Simulation summary

* Te₂SO₇ (Pmn2₁): r2SCAN+rVV10 shear modulus 24.7 GPa, Young's modulus 62.6 GPa, Poisson ratio 0.27, density 4.85 g/cm³, hydrostatic bulk modulus 37.9 GPa, universal anisotropy index 0.86 [experiment: density = 4.61 g/cm³ (calculated from X-ray cell)]